DFT results

RPBE on rescaled rev-vdW-DF2 geometries gives Sc_Ti in TiSi(210) (Si/Ti-terminated, site depth 0.8 Å) (axes b < c < a) (remark: the same calculation in rev-vdW-DF2 missed its lab check on pure metals) a substitution energy (Sc taken from solid Sc, Ti returned to solid Ti) of 0.02 eV and a segregation energy (from the like site 5.1 Å deep, negative if this site is favored) of -0.23 eV.

BEEF-vdW on rescaled rev-vdW-DF2 geometries predicts that Ir_Ti in TiSi2(131) (C54 phase, Si/Ti termination, site depth 4.6 Å) (axes a < b < c) (remark: the same calculation in rev-vdW-DF2 missed its lab check on pure metals) has a substitution energy (Ir taken from solid Ir, Ti returned to solid Ti) of 0.43 eV.

r²SCAN+rVV10 on rescaled rev-vdW-DF2 geometries predicts that Nb in place of one Ni atom 2.0 Å below the ferromagnetic Ni(111) surface (remark: the same calculation in rev-vdW-DF2 missed its lab check on pure metals) has a substitution energy (Nb taken from solid Nb, Ni returned to ferromagnetic solid Ni) of -0.50 eV and a segregation energy (from the like site 4.0 Å deep, negative if this site is favored) of -0.20 eV.

rev-vdW-DF2 predicts that the Si-terminated hexagonal MoSi2(10-11) surface with one Si atom 2.7 Å below it replaced by Pd (remark: this method missed its lab check on pure metals) has a substitution energy (Pd taken from solid Pd, Si returned to solid Si) of 1.00 eV and a segregation energy (from the like site 4.5 Å deep, negative if this site is favored) of -0.32 eV.

RPBE on rescaled rev-vdW-DF2 geometries gives substitutional Ni at a site 2.5 Å below the Mo(111) surface (remark: the same calculation in rev-vdW-DF2 missed its lab check on pure metals) a substitution energy (Ni taken from ferromagnetic solid Ni, Mo returned to solid Mo) of 0.92 eV and a segregation energy (from the like site 5.2 Å deep, negative if this site is favored) of -0.07 eV.